First-principles data

We ran r2SCAN+rVV10 on In3TaS2 (indium tantalum sulfide) (R3m, #160) and found that its net magnetization is 0.00 μB/atom.
When InS (Pnnm) (temperature: 300, bands: hse06, carriers: electrons, doping: 19) is calculated with phonons at Γ and the response to a field (r2SCAN), the zero-frequency dielectric constant ε(0) given to AMSET is 13.7 and the effective polar optical phonon energy is 32 meV.